Calculated properties

When CHOH on the Ru(10-15) surface at a 2,4-dimethylpentadienyl precoverage of 1.2 nm⁻² (1.69 nm² cell, dmpd: 2,4-dimethylpentadienyl) is calculated with rev-vdW-DF2 (remark: this method missed its lab check on clean surfaces), the formation energy referenced to gas-phase CH4, H2O and H2 is 0.79 eV. When SiH3 on Ir(211) in the presence of preadsorbed acac (1.6 ligands/nm²) (1.82 nm² cell, acac: acetylacetonate) is calculated with r2SCAN+rVV10//rev-vdW-DF2 (remark: the same calculation in rev-vdW-DF2 missed its lab check on clean surfaces; a bond is so stretched that an adsorbate may be little more than its pieces; the layer rearranges into a higher form than its reference, and a lower one may exist; an adsorbed state may be short-lived; the layer has a lower arrangement that the search missed; the search may have missed a lower arrangement of the layer), the formation energy (reference species: SiH4(g), H2(g)) is -2.41 eV.